| Crystal | Space group | System | Functional | Remark | Result |
|---|---|---|---|---|---|
| ordered Ga0.75In0.25Sb | R3m | - | PET-OMat-S (machine-learned potential) | - | lowest optical phonon at the zone centre (negative if imaginary) 29.17 cm⁻¹ |
| ordered AlSb0.25As0.75 | P-43m | (001) in-plane biaxial strain of -0.75% | PET-OMAD-S+D3(BJ) (machine-learned potential) | - | lowest optical phonon at the zone centre (negative if imaginary) 68.80 cm⁻¹ |
| MgAg2 | Immm | - | r2SCAN | - | lowest optical phonon at the zone centre (negative if imaginary) 106.5 cm⁻¹ |
| MoRu2Ni2Al4 | P3m1 | - | PET-OMat-S (machine-learned potential) | - | lowest optical phonon at the zone centre (negative if imaginary) 76.29 cm⁻¹ |
| Cd2BeSe3 | P3m1 | - | LDA | doubtful | lowest optical phonon at the zone centre (negative if imaginary) 24.69 cm⁻¹ |
| ordered InAs0.75P0.25 | P-43m | - | GFN1-xTB (tight binding) | - | lowest optical phonon at the zone centre (negative if imaginary) 17.88 cm⁻¹ |
| alpha-GeTe | R3m | +1.6% biaxial strain in the (11-20) plane, other dimensions held | CHGNet 0.3.0 (machine-learned potential) | - | lowest optical phonon at the zone centre (negative if imaginary) 22.70 cm⁻¹ |
| TaNbC2 | R-3m | - | MACE-MPA-0 (machine-learned potential) | - | lowest optical phonon at the zone centre (negative if imaginary) 101.0 cm⁻¹ |
| ordered InP0.5As0.5 | P-4m2 | uniaxially strained by +4.5% along [001] | PBEsol | - | lowest optical phonon at the zone centre (negative if imaginary) 58.89 cm⁻¹ |
| ordered Mg0.2Hg0.8S | I-4m2 | - | PBEsol | - | lowest optical phonon at the zone centre (negative if imaginary) 23.87 cm⁻¹ |
| ordered In0.5Ga0.5N | P3m1 | (10-10) in-plane biaxial strain of +1.5% | GFN1-xTB (tight binding) | - | lowest optical phonon at the zone centre (negative if imaginary) 79.96 cm⁻¹ |
| Co3PtSi4 | R3 | - | GFN1-xTB (tight binding) | - | lowest optical phonon at the zone centre (negative if imaginary) 92.84 cm⁻¹ |
| BaSrHf2O6 | Imm2 | - | PBEsol | - | lowest optical phonon at the zone centre (negative if imaginary) 11.55 cm⁻¹; mean electronic relative permittivity 4.625; long-wavelength refractive index (mean over directions) 2.151 |
| In3Sn | Cmmm | under biaxial strain of +1.5% in the (010) plane, other dimensions fixed | PET-OMAD-S (machine-learned potential) | doubtful: it relaxed to a cell whose proportions differ from the given one's by over 8% | lowest optical phonon at the zone centre (negative if imaginary) 29.45 cm⁻¹ |
| trigonal Te | P3121 | +2.4% biaxial strain in the (0001) plane, other dimensions held | PBE+D3(BJ) | - | lowest optical phonon at the zone centre (negative if imaginary) 81.28 cm⁻¹ |
| Al2SbAs | P3m1 | - | PET-OMat-S (machine-learned potential) | - | lowest optical phonon at the zone centre (negative if imaginary) 58.70 cm⁻¹ |
| hexagonal diamond Sn | P63/mmc | - | PBE | - | lowest optical phonon at the zone centre (negative if imaginary) 28.53 cm⁻¹ |
| ordered W0.5Mo0.5Se2 | P-6m2 | - | vdW-DF-C09 | - | lowest optical phonon at the zone centre (negative if imaginary) 30.13 cm⁻¹ |
| As2S2Te | I41md | - | MACE-MPA-0+D3(BJ) (machine-learned potential) | - | lowest optical phonon at the zone centre (negative if imaginary) -30.46 cm⁻¹ |
| In2WO6 | P42/mnm | - | PET-MAD-S 1.6 (machine-learned potential) | - | lowest optical phonon at the zone centre (negative if imaginary) 68.53 cm⁻¹ |
| LiInBr2I2 | P2/m | - | MACE-MPA-0+D3(BJ) (machine-learned potential) | - | lowest optical phonon at the zone centre (negative if imaginary) 57.36 cm⁻¹ |
| KScO2 | R-3m | (0001) in-plane biaxial strain of -1.6% | MACE-MPA-0 (machine-learned potential) | - | lowest optical phonon at the zone centre (negative if imaginary) 115.7 cm⁻¹ |
| Ge3C | P63mc | - | PBE | - | lowest optical phonon at the zone centre (negative if imaginary) 50.72 cm⁻¹ |
| WSSe | P-3m1 | +3% shear, axes [1-100] and [11-20] | PBE+D3(BJ) | - | lowest optical phonon at the zone centre (negative if imaginary) 27.12 cm⁻¹; mean electronic relative permittivity 12.42; long-wavelength refractive index (mean over directions) 3.524 |